{"compound": "Ca3VSe4", "space_group": "Pm-3m", "method": "RPBE+U", "net magnetic moment μ [μB per atom]": 0.00}